| crystal | theory | work of separation [J m-2] | minimum interfacial distance [Å] | interface dipole Δ [eV] |
|---|---|---|---|---|
| Pnma YF3(111) on F-43m InSb(110) | r2SCAN+rVV10 | 0.547 | 2.25 | -0.641 |